Crystal, Symmetry, Case, Functional, Remark, Result
pristine anatase TiO2(101), -, "C atom (bonded to 3 H and N; one of 2 alike) of intact adsorbed HNMe2, coverage 0.86 per nm²", HSE06 ΔSCF on r2SCAN+rVV10 geometries, not checked against measurements, C 1s core-level shift (CLS) vs. C bonded to 3 H and N in gas-phase HNMe2 0.02 eV
"(10-10) surface of AlN, capped with one F per top-layer Al and one H per top-layer N, after removal of 4.3 N per nm² with 3 F put in place of each", -, 0.93 nm² cell, RPBE//r2SCAN+rVV10, "a rebuilt layer, which a real surface needn't reach", "shift of the vacuum level from the unmodified surface, relative to the potential deep in the slab 0.26 eV"
"monoclinic ZrO2 (P21/c) alloyed with Ge and Ti at 6.25% and 6.25% of the metal sites, respectively", -, "stress-free, one quasi-random Zr28Ge2Ti2O64 cell", HSE06, -, "mean static relative permittivity at constant strain 22.2; lowest principal static dielectric constant at constant strain 18.3; ε2^S (static, ε1^S ≤ ε2^S ≤ ε3^S, principal values) 23.9; greatest principal value of the static relative permittivity tensor at zero strain change 24.4"
sphalerite-type CdTe, -, "P_Te-In_Cd pair, charge 0, C3v symmetry, local vibrational mode: the highest of 2, mainly a stretch of In-P", PBEsol at r2SCAN's lattice, -, "harmonic vibrational frequency (64-site supercell, single k-point) 298 cm^-1"
"germanium-doped α-Ga2O3 (R-3c), 3.12% Ga-site substitution, 1.3×10²¹ cm⁻³", -, "periodic array of neutral dopants, at the undoped r2SCAN lattice", r2SCAN, the same calculation in HSE06 missed its lab check, "optical effective mass change with SOC relative to the value without SOC (undoped host, rigid bands, equal electron count) 0.0 %"
"V_O defect in amorphous Sn-Zn oxide, Sn/Zn = 2/1", -, mean over sites, r2SCAN, "a learned potential made the glass; not checked against measurements; the RPA puts such levels lower in energy; some of its traps are shallow in r2SCAN, and may ionise in a larger cell", "Ec − ε(+2/0) -0.57 eV; +2/0 defect level depth below the conduction band edge (positive = below EC), after any hop to a lower-energy site in each charge state -0.77 eV; +2/0 transition level below the conduction band, with both charges kept at one site -0.28 eV"
aminated monoclinic HfO2(001) with 3.8 bridging NH2 and 3.8 bridging OH per square nanometre, -, "band of the bend of NH bonded to two Hf and Si (mixed with the Si-N stretch of NH bonded to two Hf and Si; rock of CH3 bonded to Si; the lower in wavenumber of 2 such; 2 modes per cell) at the reacting site after the step N-H* + SiMe3(NMe2) → N-SiMe3* + HNMe2, 1.1 nm² cell", rev-vdW-DF2, such values missed their lab check in r2SCAN+rVV10; the product may have lower forms, intensity-weighted band centre (harmonic) 788 cm^-1
amorphous gallium-zinc oxide (5:1 Ga:Zn), -, "Ga atom (neighbours O at 1.85, 1.88, 1.90 and 1.94 Å; nearest metal Ga at 2.87 Å; 3.09 Å from the defect) at interstitial H (charge +1; as a hydroxyl; nearest metals Ga at 2.4 Å, Zn at 2.5 Å, Ga at 3.0 Å, Ga at 3.1 Å and Ga at 3.2 Å)", HSE06 ΔSCF on r2SCAN geometries, "not checked against measurements; a learned potential made the glass; without the cell's charged background, about 0.2 eV higher per unit of positive charge", ΔBE(Ga 2p) relative to the Ga mean in the defect-free film 0.44 eV
aqueous species Hf(C6H4O2)(OH)(H2O)4⁺, -, "pentagonal bipyramidal, singlet, ligand bound by 2 phenolic O; ligand, in any protonation state: catecholate", ωB97M-V/SMD//B3LYP-D4 with 12 explicit outer waters, -, combined IAO charge of all outer-sphere H2O molecules 0.28 e
Al7BN8, Cm, "Au_Al defect, an ordered alloy, on the 4b site with 4 N neighbours at a mean 1.90 Å", r2SCAN, -, Bader charge on Au for defect charge state q = +2 0.88 e; Bader charge on Au for defect charge state q = +1 0.70 e; Bader charge on Au for defect charge state q = 0 0.55 e; Bader charge on Au for defect charge state q = -1 0.20 e; Bader charge on Au for defect charge state q = -2 -0.13 e
low quartz (SiO2), -, "O_i-Zr_Si pair, net spin 2 μB at charge +2 and 1 μB at charge +1", HISS, it has rearranged away from the named sites; from an extrapolated curve; such values missed their lab check, "Franck–Condon energy EFC in final charge state +2, from the ground-state geometry of initial charge state +1 2.64 eV"
"diamond(111), with one H on each top C atom, after replacing 1.1 H per nm² by F", -, 0.88 nm² cell, r2SCAN+rVV10, -, "mean net atomic charge (Bader) before modification, surface C that gains 1 added F neighbors 0.02 e; avg. Bader partial charge, surface C carrying 1 added F, after modification 0.48 e; mean interatomic distance, prior to modification, along the C–C back bonds that stay intact, for surface C binding 1 added F 1.532 Å; ⟨d(C–C)⟩ of the intact back bonds after modification for surface C bonded to 1 of the added F atoms 1.529 Å"
clean GaN(10-10), -, "F atom (bonded to Ga of the surface; F-surface Ga 1.74 Å) of reacted NF3 (split into N2 (with N from the slab, on Ga) and 3 × F (on Ga)), coverage 1.01 per nm²", HSE06 ΔSCF on r2SCAN+rVV10 geometries, not checked against measurements; other products may be lower, F 1s binding energy minus that of F bonded to N in gaseous NF3 -5.90 eV
cassiterite (SnO2), -, "N_O-N_O pair, charge 0, spin 1, about C2h symmetry, nucleus: Sn with 6 O at 2.04 to 2.07 Å, 4.71 Å from the atom with the most spin, mean of 2 alike", PBEsol on HSE06 geometries, the isotropic part lacks core polarization, isotropic component of the tin-119 hyperfine tensor 17.1 MHz; A_dip(¹¹⁹Sn) (A∥ = A_iso + 2A_dip) 0.28 MHz
Ru, Fm-3m, "in tension along [110], other stresses relaxed", RPBE, not checked against measurements; in r2SCAN an instability sets in before the peak, critical engineering strain εc at peak tensile stress 15 %
gas-phase reaction WCl5 + SiF(OSiH3)3 → WCl4F + SiCl(OSiH3)3, -, second reactant: a molecular model of a fluoride; surface modeled: silica, ωB97M-V//ωB97X-D3(BJ), not checked against measurements; strong spin-orbit coupling is left out, Gibbs free energy of reaction at 100 °C and 1 bar 20.1 kJ mol⁻¹; Gibbs free energy of reaction at 200 °C and 1 bar 18.6 kJ mol⁻¹; Gibbs free energy of reaction at 300 °C and 1 bar 17.2 kJ mol⁻¹; Gibbs free energy of reaction at 400 °C and 1 bar 15.7 kJ mol⁻¹
non-crystalline In–Ga–Zn oxide with [In]:[Ga]:[Zn] = 3:2:1, -, "In atom (bonded to 6 O; 3.40 Å from the defect) at an O vacancy with one H 3.5 Å away (charge -1; as H on metal; the missing O was bonded to 1 Ga and 3 Zn; the metals nearest to the vacant site are Zn at 1.5 Å, Ga at 1.7 Å, Zn at 2.0 Å, In at 3.3 Å and Ga at 3.5 Å)", HSE06 on r2SCAN geometries, "such values missed their lab check, which had only other elements; a learned potential made the glass; metals trap two of the electrons, and in HSE06 such forms are almost never as stable as charge +1", C_Q(¹¹⁵In) 252 MHz
decomposition of IrCl(CO)3* to Ir(CO)3* + Cl* over Al/Ir-terminated IrAl(110) in the presence of coadsorbed C2H5 (3.9 nm⁻²), -, 1.02 nm² cell, harmonic transition-state theory on optB88-vdW//rev-vdW-DF2, "the same calculation in rev-vdW-DF2 missed its lab check on clean surfaces' barriers; the saddle has no imaginary mode on a rigid slab; any barrier to entering the layer is left out; may be too fast, as any rise to the separated fragments isn't counted", decadic logarithm of the reactive sticking coefficient at 300 °C in the absence of blocking by the layer 0.0
"Ta(NtBu)(NEt2)3 adsorbed on Ge(100)-(2×1), with one H on each dimer atom", -, "coverage 0.39 per nm², intact", ωB97M-V//r2SCAN+rVV10, not checked against measurements, "adsorption energy, negative when adsorption is favourable -1.00 eV"
H:Si(001)-2×1, -, "reaction GeCl4(g) + H* → GeCl3* + HCl(g) (exchange with a surface group; the two bonds swap partners) at a surface Ge atom next to Ge, 2.36 nm² cell", r2SCAN+rVV10, not checked against measurements, energy change on reactant adsorption (adsorbed minus separated) -0.33 eV; ΔE_rxn (separated reactants → separated products) -0.44 eV
Al2Pt, Fm-3m, "fluorite-type structure, in shear on (111) along [11-2], other stresses relaxed", PBEsol, the same calculation in r2SCAN missed its lab check; in r2SCAN an instability sets in before the peak, ideal shear strength (first maximum of the true stress) 10.1 GPa
Pb at the Σ3 (112)[1-10] symmetric tilt grain boundary in bcc Mo, -, one solute atom per 0.73 nm², r2SCAN, not checked against measurements, "solute segregation energy at the fracture surface, lowest-energy site of both surfaces, relative to a substitutional site in bulk Mo (negative means attraction to the surface) -3.78 eV"
hydroxylated wurtzite ZnO(0001) surface with 5.6 OH per nm² in bridge sites, -, "adsorbed product of the step OH* + N2H4 → NHNH2* + H2O, coverage 0.92 per nm²", r2SCAN on r2SCAN+rVV10 geometries, the slab has an unscreened polarization field; the product may have lower forms, "vacuum level (VL) shift due to the adsorbate, referenced to the adsorbate-free surface 0.30 eV"
"Si(100)-(2×1), with one H on each dimer atom, after adding 5.1 HF per nm²", -, "one impact of a neutral 25 eV Ar atom, incident along the normal, on a line that passes 1.55 Å from F 0.4 Å above the top and 1.44 Å from Si 0.5 Å below the top, slab at 0 K", PBEsol on r2SCAN geometries, "not checked against measurements; a longer run might end differently; one trajectory, not a mean", "total-energy difference, final state (relaxed slab, departed species at rest) minus initial state (undisturbed slab, free projectile) 0.53 eV"